Computed values

r2SCAN gives Al1 B1 N2(112̄0) (space group #156) (4.3 Å film) an electron affinity of 2.96 eV.

rVV10 predicts that a two-dimensional crystal of tetragonal BiOBr (space group #129) (3 layers) has an electron affinity of 5.20 eV.

PBE predicts that Hf1 O6 Sr2 Ti1(100) (space group #87) (11.2 Å film) has an electron affinity of 3.06 eV.

PBE predicts that the (010) surface plane of sinoite (Si₂N₂O) (8.3 Å film) has an electron affinity of 3.51 eV.